{"formula": "extra carbon atom in an interstitial position near the SiO₂/SiC(112̄0) boundary (4H polytype)", "case": "0.9 Å into the amorphous SiO2 from interface 1, bonded to 1 C + 1 O at charge +2, bonded to 1 O at charge -2", "xc": "TASK", "remark": "one site in one model; a metastable level in HSE06; includes a wider rearrangement of the stack; the same calculation in HSE06 missed its lab check", "thermodynamic transition level ε(+2/+1) relative to the 4H-SiC valence band maximum [eV]": 0.62}